Simulation summary

At the HSE06 hybrid DFT level, a complex of sulfur at a substitutional site and an interstitial fluorine atom in diamond cubic Si (charge 0, spin 1/2, about Cs symmetry, nucleus: Si with 4 Si at 2.36 to 2.37 Å, 5.88 Å from the atom with the most spin, mean of 2 alike) (remark: probably depends on the cell's size; sensitive to the k-mesh) shows a ∫(ρ↑ − ρ↓) dV over the atom's Voronoi cell of 0.007 electrons, a s-orbital spin population in the atom's PAW sphere of 0.002 electrons and a l = 1 component of the spin population in the atom's PAW sphere of 0.001 electrons.
At the HSE06 hybrid DFT level, a complex of scandium on the silicon site and vanadium on the silicon site in 4H-SiC (P6_3mc) (4H polytype, charge +1, spin 1/2, on the quasi-cubic site of Si and the quasi-cubic site of Si, about C1 symmetry, nucleus: Si with 4 C at 1.86 to 1.88 Å, 1.86 Å from the atom with the most spin) shows a ∫(ρ↑ − ρ↓) dV over the atom's Voronoi cell of 0.001 electrons, a s-orbital spin population in the atom's PAW sphere of -0.003 electrons, a l = 1 component of the spin population in the atom's PAW sphere of -0.006 electrons and an integrated d spin density inside the atomic PAW sphere of 0.009 electrons.